Computed values

r²SCAN+rVV10 predicts that wurtzite AlN ((0001) film at -2% biaxial strain) (remark: not checked against measurements) has a static dielectric constant perpendicular to c at fixed strain of 7.45 and a static dielectric constant parallel to c at constant strain, ε_∥^S of 8.81. PBEsol gives Sr-substituted wurtzite ZnO (8.33% cation-site substitution) (fully relaxed, single Zn₄₄Sr₄O₄₈ SQS) (remark: not checked against measurements) a static dielectric constant perpendicular to c at fixed strain of 9.91 and a static dielectric constant parallel to c at constant strain, ε_∥^S of 10.92. r²SCAN predicts that wurtzite Al0.75Sc0.25N with Zr on 6.25% of the cation sites and compensating vacancies on 2.08% of the cation sites (stress-free, one quasi-random Al32Sc12Zr3N48 cell) has a static dielectric constant perpendicular to c at fixed strain of 9.68 and a static dielectric constant parallel to c at constant strain, ε_∥^S of 15.19. r²SCAN+rVV10 predicts that Zn-Si co-doped wurtzite Al₀.₆₇Sc₀.₃₃N with 8.33% Zn and 8.33% Si on the cation sites (fully relaxed, single Al₂₄Sc₁₆Si₄Zn₄N₄₈ SQS) has a static dielectric constant perpendicular to c at fixed strain of 9.88 and a static dielectric constant parallel to c at constant strain, ε_∥^S of 13.83. HSE06 gives Zn-Hf co-doped wurtzite AlN with 16.7% Zn and 16.7% Hf on the cation sites (fully relaxed, single Al₃₂Zn₈Hf₈N₄₈ SQS) a static dielectric constant perpendicular to c at fixed strain of 9.35 and a static dielectric constant parallel to c at constant strain, ε_∥^S of 12.92. LDA predicts that B-substituted wurtzite AlN (16.7% cation-site substitution) ((0001) epitaxial film, +3% biaxial strain, alloy modeled by one Al₄₀B₈N₄₈ SQS) (remark: not checked against measurements) has a static dielectric constant perpendicular to c at fixed strain of 10.02 and a static dielectric constant parallel to c at constant strain, ε_∥^S of 10.94. PBEsol gives wurtzite GaN with Mg on 16.7% of the cation sites and Si on 16.7% of the cation sites (stress-free, one quasi-random Ga32Mg8Si8N48 cell) (remark: not checked against measurements) a static dielectric constant perpendicular to c at fixed strain of 10.07 and a static dielectric constant parallel to c at constant strain, ε_∥^S of 11.14. r²SCAN+rVV10 gives wurtzite Al0.75Sc0.25N with La on 8.33% of the cation sites ((0001) film at +1% biaxial strain, one quasi-random Al32Sc12La4N48 cell) (remark: not checked against measurements) a static dielectric constant perpendicular to c at fixed strain of 10.95 and a static dielectric constant parallel to c at constant strain, ε_∥^S of 15.27. r²SCAN+rVV10 gives Be-Hf co-doped wurtzite AlN with 25% Be and 25% Hf on the cation sites (fully relaxed, single Al₂₄Be₁₂Hf₁₂N₄₈ SQS) a static dielectric constant perpendicular to c at fixed strain of 11.09 and a static dielectric constant parallel to c at constant strain, ε_∥^S of 18.73. HSE06 predicts that Lu-substituted wurtzite Al₀.₆₇Sc₀.₃₃N (4.17% cation-site substitution) (fully relaxed, single Al₃₀Sc₁₆Lu₂N₄₈ SQS) has a static dielectric constant perpendicular to c at fixed strain of 9.41 and a static dielectric constant parallel to c at constant strain, ε_∥^S of 13.25. HSE06 predicts that wurtzite GaN with Zn on 8.33% of the cation sites and Zr on 8.33% of the cation sites (stress-free, one quasi-random Ga40Zn4Zr4N48 cell) (remark: not checked against measurements) has a static dielectric constant perpendicular to c at fixed strain of 10.07 and a static dielectric constant parallel to c at constant strain, ε_∥^S of 12.85. r²SCAN+rVV10 predicts that Y-substituted wurtzite Al₀.₇₅Sc₀.₂₅N (8.33% cation-site substitution) ((0001) epitaxial film, -2% biaxial strain, alloy modeled by one Al₃₂Sc₁₂Y₄N₄₈ SQS) (remark: not checked against measurements) has a static dielectric constant perpendicular to c at fixed strain of 9.54 and a static dielectric constant parallel to c at constant strain, ε_∥^S of 12.16. PBEsol gives Be-Zr co-doped wurtzite GaN with 16.7% Be and 16.7% Zr on the cation sites (fully relaxed, single Ga₃₂Be₈Zr₈N₄₈ SQS) (remark: not checked against measurements) a static dielectric constant perpendicular to c at fixed strain of 12.10 and a static dielectric constant parallel to c at constant strain, ε_∥^S of 17.40. PBEsol predicts that Ca-Hf co-doped wurtzite Al₀.₆₇Sc₀.₃₃N with 8.33% Ca and 8.33% Hf on the cation sites (fully relaxed, single Al₂₄Sc₁₆Hf₄Ca₄N₄₈ SQS) has a static dielectric constant perpendicular to c at fixed strain of 10.79 and a static dielectric constant parallel to c at constant strain, ε_∥^S of 18.64. LDA predicts that wurtzite Al0.67Sc0.33N with Zn on 4.17% of the cation sites and Si on 4.17% of the cation sites (stress-free, one quasi-random Al28Sc16Si2Zn2N48 cell) has a static dielectric constant perpendicular to c at fixed strain of 9.99 and a static dielectric constant parallel to c at constant strain, ε_∥^S of 14.10. PBEsol gives Gd-substituted wurtzite Al₀.₇₅Sc₀.₂₅N (12.5% cation-site substitution) (fully relaxed, single Al₃₀Sc₁₂Gd₆N₄₈ SQS) a static dielectric constant perpendicular to c at fixed strain of 10.74 and a static dielectric constant parallel to c at constant strain, ε_∥^S of 15.27.